Calculated properties

According to rev-vdW-DF2, CH3CCHC(CH)O* on Mo(321) has a shortest bond from adsorbate C to surface Mo of 2.16 Å, a shortest bond from adsorbate H to surface Mo of 2.05 Å, a shortest bond from adsorbate O to surface Mo of 2.17 Å, a longest C-H bond length within the adsorbate of 1.15 Å, a longest C-C bond length within the adsorbate of 1.53 Å and a C-O bond length within the adsorbate of 1.39 Å.
At the rev-vdW-DF2 level, aniline adsorbed on bare β-Mo2N(001) (molecular adsorption, coverage 0.69 nm⁻²) (remark: the surface is metastable, as it has a lower form) shows a shortest bond from adsorbate C to surface Mo of 2.26 Å.